Calculated properties

We ran SCAN on Si incorporated on the Bi sublattice in tetragonal zircon BiVO₄ (site fraction 1/6) and found that its total spin magnetic moment of the cell is 1 μ_B and its max. atomic spin moment m_s is 0.922 μ_B.
When Fe incorporated on the Mn sublattice in cubic HfMn₄Al (space group F4̄3m) (site fraction 1/16) is calculated with r2SCAN meta-GGA (remark: doubtful: two programs disagree under PBEsol), the total spin magnetic moment of the cell is 8.391 μ_B.
We ran DFT (PBEsol) on Ba incorporated on the K sublattice (next to 4 F and 2 H) in tetragonal K₂HF (space group P4/mmm) (site fraction 1/16) (remark: doubtful: the moment doesn't fit the electron count, so bands are partly filled on this k-mesh) and found that its total spin magnetic moment of the cell is 0.704 μ_B and its max. atomic spin moment m_s is 0.078 μ_B.
We ran PBE0 on P substituting for O (next to 2 Ca and 4 Sr) in Sr3CaO4 (space group Cmmm) (1 in 16) and found that its total spin magnetic moment of the cell is 1 μ_B and its max. atomic spin moment m_s is 0.580 μ_B.